First-principles data

MACE-MPA-0 (machine-learned potential) gives Sc2CuAl3 (space group Cm) (remark: without LO-TO splitting) a top zone-centre optical mode of 351 1/cm.

rVV10 gives ordered In₀.₅Ga₀.₅Te (space group P3m1, #156) (+2.4% biaxial strain in the (0001) plane) (remark: without LO-TO splitting) a top zone-centre optical mode of 220 1/cm.

DFT-PBEsol gives ordered ZrHf₀.₇₅Ti₀.₂₅Ge (space group I-42m, #121) (remark: without LO-TO splitting) a top zone-centre optical mode of 277 1/cm.

DFT-PBEsol gives Y₃In₂Al (space group P4/mmm, #123) (remark: without LO-TO splitting) a top zone-centre optical mode of 240 1/cm.

PET-OMAD-S (machine-learned potential) predicts that Sc₂AgGa (space group P4/mmm, #123) (remark: without LO-TO splitting) has a top zone-centre optical mode of 231 1/cm.

DFT-PBEsol predicts that TaPdAl (space group I4mm, #107) (remark: without LO-TO splitting) has a top zone-centre optical mode of 341 1/cm.

DFT-r2SCAN gives MoAs₂ (space group C2/m, #12) (at 10 GPa) (remark: without LO-TO splitting) a top zone-centre optical mode of 338 1/cm.

DFT-PBEsol predicts that ordered Hf₁.₅Zr₀.₅Sn (space group P-4m2, #115) (-1.5% biaxial strain in the (001) plane, other dimensions held) (remark: without LO-TO splitting) has a top zone-centre optical mode of 238 1/cm.

PET-MAD-S 1.6 (machine-learned potential) gives Pd₃In (space group Pm-3m, #221) (remark: without LO-TO splitting) a top zone-centre optical mode of 194 1/cm.

SevenNet-l3i5 (machine-learned potential) gives CdPtH₆ (space group R-3, #148) (remark: without LO-TO splitting) a top zone-centre optical mode of 1796 1/cm.

DFT-PBEsol predicts that Pd3InSnSe2 (space group R-3m) (remark: without LO-TO splitting) has a top zone-centre optical mode of 266 1/cm.

DFT-HSE06 gives CsAlSi (space group P-6m2, #187) (remark: without LO-TO splitting) a top zone-centre optical mode of 437 1/cm.

DFT-HSE06 gives Cd3ZnSe3Te (space group Cm) (remark: without LO-TO splitting) a top zone-centre optical mode of 191 1/cm.

DFT-r2SCAN predicts that Ag₂GaBSe₄ (space group I-4, #82) (remark: without LO-TO splitting) has a top zone-centre optical mode of 536 1/cm.

DFT-PBEsol gives InAl2NP2 (space group Imm2) (at 8 GPa) (remark: without LO-TO splitting) a top zone-centre optical mode of 767 1/cm.

DFT-PBEsol predicts that Ca2MoInN (space group P4/mmm) (remark: without LO-TO splitting) has a top zone-centre optical mode of 518 1/cm.

PET-OMat-S (machine-learned potential) gives Mg4SeTe3 (space group Pm) (remark: without LO-TO splitting) a top zone-centre optical mode of 273 1/cm.

DFT-r2SCAN predicts that InGa₂P₂Sb (space group Imm2, #44) (-1.5% uniaxial strain along [010]) (remark: without LO-TO splitting) has a top zone-centre optical mode of 340 1/cm.

DFT-HSE06 predicts that delta-WN (+3.6% shear strain between [1-100] and [11-20]) (remark: without LO-TO splitting) has a top zone-centre optical mode of 495 1/cm.

DFT-PBEsol gives ZrMn₂O₆ (space group P-31m, #162) (at 5 GPa) (remark: not the ground state; without LO-TO splitting) a top zone-centre optical mode of 776 1/cm.

PET-OMat-S (machine-learned potential) predicts that HfAu₄ (space group I4/m, #87) (remark: without LO-TO splitting) has a top zone-centre optical mode of 130 1/cm.

DFT-PBEsol predicts that Cd5Se3Te2 (space group Imm2) (+1.6% biaxial strain in the (010) plane, other dimensions held) (remark: without LO-TO splitting) has a top zone-centre optical mode of 180 1/cm.

DFT-r2SCAN gives ordered In₀.₅Al₀.₅As₀.₂₅P₀.₇₅ (space group P3m1, #156) (remark: without LO-TO splitting) a top zone-centre optical mode of 439 1/cm.

DFT-r2SCAN gives Mn₃Ag₃O₄ (space group R-3m, #166) (remark: not the ground state; without LO-TO splitting) a top zone-centre optical mode of 601 1/cm.